Computed values

* Cs10CrAs14O4I2 (P1, #1): r2SCAN+rVV10 average volume per atom 35.9 Å³ per atom
* Al5BiP4 (Pmm2, #25), no spin: r2SCAN+rVV10 average volume per atom 21.7 Å³ per atom
* CrP2N5 (P4/nmm, #129): r2SCAN+rVV10 average volume per atom 11.5 Å³ per atom
* In7Si (P21/m, #11): r2SCAN meta-GGA average volume per atom 26.3 Å³ per atom